Computed values

[HSE06 (relaxed in HSE06) + transition-state theory with r2SCAN prefactors] interstitial H in amorphous InGaZnO4 of low density (5.24 g/cm³), 168-atom sample no. 3 (remark: a learned potential made the glass; the activation energy is too high, to judge by measurements): effective activation energy of defect diffusion, charge state +1, 100 to 400 °C = 1.18 eV, log10 of the diffusion prefactor in cm²/s (charge +1, 100 to 400 °C) = -2.6